Simulation summary

| Compound | Space group | System | Functional | Distance from the Rh atom to its nearest neighbour, O (charge +3) [Å] | Displacement of the Rh atom from the lattice site (charge +3) [Å] | Distance from the Rh atom to its nearest neighbour, O (charge +2) [Å] | Displacement of the Rh atom from the lattice site (charge +2) [Å] | Distance from the Rh atom to its nearest neighbour, O (charge +1) [Å] | Displacement of the Rh atom from the lattice site (charge +1) [Å] |
|---|---|---|---|---|---|---|---|---|---|
| rhombohedral BaTiO$_3$ | #160 | point defect Rh$_{Ba}$ | HSE06 | 1.86 | 1.05 | 1.89 | 1.01 | 1.90 | 1.00 |